DFT results

Re2VSe5Te (Cm, monoclinic) was studied in r2SCAN+D3(BJ), where its average distance between Re and its 6 nearest neighbours equals 2.533 angstrom.